At the HSE06 ΔSCF on r²SCAN+rVV10 geometries level, an N atom (bonded to 2 C and Zr, and to Si of the surface; one of 2 alike) of intact adsorbed ZrCp(NMe2)3 on bare Si(100) in the p(2×2) buckled-dimer reconstruction (surface coverage 0.85 nm⁻²) (remark: its lab check passed, but had no case like this; partly dissociated, with a bond stretched by over 18%) shows a N 1s binding energy (referenced to the vacuum level of the adsorbate-free surface, calibrated to one measured line) of 404.40 eV.
At the HSE06 on r²SCAN geometries level, an H atom (neighbours Ga at 1.62 Å (which has 3 O), In at 2.11 Å (5 O); nearest O at 2.73 and 2.77 Å) at an O vacancy holding two H (charge +2; as one H on metal and a hydroxyl; the missing O was bonded to 3 In and 1 Ga; nearest metals Ga at 1.9 Å, In at 2.3 Å, In at 2.4 Å, In at 2.6 Å and In at 3.5 Å) in underdense amorphous InGaZnO4 of density 5.53 g/cm³ (remark: such values missed their lab check, which had only other elements; a learned potential made the glass; includes a lasting rearrangement of the glass) shows a C_Q(²H) of 0.067 MHz and an EFG asymmetry parameter η of 0.24.
At the DD-RSH-CAM level, Sr on Si's site in alpha-Si3N4 [P31c] (on the 6c site with 4 N neighbours at a mean 1.74 Å) (remark: this charge state isn't settled) shows a r_min(Sr–N), charge state q = 0 of 2.38 angstrom, an off-center displacement of Sr (charge state 0) of 2.17 angstrom, a r_min(Sr–N), charge state q = -1 of 2.40 angstrom, an off-center displacement of Sr (charge state -1) of 2.19 angstrom, a r_min(Sr–N), charge state q = -2 of 2.37 angstrom and an off-center displacement of Sr (charge state -2) of 2.21 angstrom.
According to PBEsol ΔSCF on r²SCAN+rVV10 geometries, a surface Ir atom (bonded to 9 Ir, and to O and Ru of the adsorbate; 0.1 Å above the adsorbate-free surface's top heavy atom) beside reacted RuO4 (split into O3Ru (on Ir) and O (on Ir)) on clean Ir(111) (surface coverage 0.98 nm⁻²) (remark: its lab check passed, but had no case like this; other products may be lower) has an Ir 4f7/2 core-level binding energy relative to EF (calibrated against one experimental peak) of 60.71 eV and a ΔBE(Ir 4f7/2) vs. the substrate peak of -0.09 eV.